{"formula": "Pb(111)/ML phosphorene junction", "xc": "r2SCAN+rVV10", "work per unit area to rigidly separate the interface [J/m²]": 0.488, "sheet-to-surface distance [Å]": 3.25, "contact work function [eV]": 3.88, "change in E_vac after adding the 2D layer [eV]": 0.515}
{"formula": "tetragonal AgAlSe2(101)/triclinic In4Sn3O12(001) junction", "xc": "r2SCAN+rVV10", "work of separation per unit area [J/m²]": 1.51, "shortest nearest-neighbor distance across the interface [Å]": 1.74, "interface dipole [eV]": 0.566}
{"formula": "tetragonal Nd2O2Te(103) grown on cubic BaSnO3(110)", "xc": "r2SCAN+rVV10 with HSE06 band edges", "remark": "4f levels left out", "valence band offset (Nd2O2Te relative to BaSnO3) [eV]": 2.65, "conduction band offset (Nd2O2Te relative to BaSnO3) [eV]": 2.24}
{"formula": "F-43m GaAs(110) on I-42d CdSnP2(110)", "xc": "r2SCAN+rVV10 with HSE06 band edges", "valence band offset (GaAs relative to CdSnP2) [eV]": 0.350, "conduction band offset (GaAs relative to CdSnP2) [eV]": 0.457}
{"formula": "RbOs2O6", "sg": "Fd-3m", "xc": "DFT (LDA)", "dimensionless spin-fluctuation-mediated repulsion μₛ": 0.18}
{"formula": "Ti3C2Cl2/ML HfS2 junction", "xc": "r2SCAN+rVV10 with HSE06 band edges", "remark": "this method failed a lab check: a barrier's change between two contacts, against spectra", "ΦBn [eV]": 0.252, "ΦBp [eV]": 1.80}
{"formula": "tetragonal CuAlS2(101) grown on tetragonal Cs2HgO2(110)", "xc": "r2SCAN+rVV10 with HSE06 band edges", "valence band offset (CuAlS2 relative to Cs2HgO2) [eV]": 0.0621, "conduction band offset (CuAlS2 relative to Cs2HgO2) [eV]": -0.210}
{"formula": "orthorhombic NiGe(101)/tetragonal La2O2Te(101) junction", "xc": "r2SCAN+rVV10", "remark": "this method failed a lab check: work of separation", "work of separation per unit area [J/m²]": 0.907}
{"formula": "trigonal TiS2(0001)/cubic K2SnCl6(111) junction", "xc": "r2SCAN+rVV10", "work of separation per unit area [J/m²]": 0.254, "shortest nearest-neighbor distance across the interface [Å]": 3.53, "interface dipole [eV]": -0.000236}
{"formula": "fcc Al(100)/orthorhombic InBr(010) junction", "xc": "r2SCAN+rVV10", "shortest nearest-neighbor distance across the interface [Å]": 3.18, "interface dipole [eV]": 0.366}
{"formula": "cubic BaO(100) grown on monoclinic As2Te3(100)", "xc": "r2SCAN+rVV10 with HSE06 band edges", "valence band offset (BaO relative to As2Te3) [eV]": -1.07, "conduction band offset (BaO relative to As2Te3) [eV]": 1.50}
{"formula": "I-42d CdGeAs2(110) on P21/c LaVO4(010)", "xc": "r2SCAN+rVV10", "work of separation per unit area [J/m²]": 0.644, "shortest nearest-neighbor distance across the interface [Å]": 1.97, "interface dipole [eV]": 0.788}